DFT results

Compound  Symmetry  System  Method  Computed band gap [eV]
Hf$_2$Nb$_2$Zn  I4/mmm, #139  -  DFT-HSE06  0.00
HfTiRuPtSb₂  Cc, no. 9  +1.6% axial strain in the [010] direction  DFT-HSE06  1.50
AgZrPO$_5$  C2/c, #15  -  RS-DDH  5.65
SrPtP2  P2/m  -  DFT-HSE06  0.00
GaAl$_3$PAs$_3$  Cm, #8  biaxially strained by -0.5% in the (010) plane  LDA+SOC  1.23
BaMg$_2$N$_2$  P$\bar{3}$m1, #164  P = 3 GPa  DFT-PBEsol  0.96
Si3C  C2/m  -0.75% biaxial strain in the (001) plane  DFT-HSE06  0.00
Rb$_2$CrF$_5$  P4/mmm, #123  biaxially strained by +1.5% in the (001) plane  HSE03  4.85
MoS2  R3m  on the lattice of MoSe2  DFT (LDA)  0.47
Ge$_3$Si$_2$C  P3m1, #156  biaxially strained by +2.4% in the (11$\bar{2}$0) plane  DFT-HSE06  0.00
CsKBrI  R3m, #160  uniaxial [0001] strain of -1%  PBEsol+SOC  3.39
Hf2Rh2AsP  P-4m2  -  DD-RSH-CAM  1.17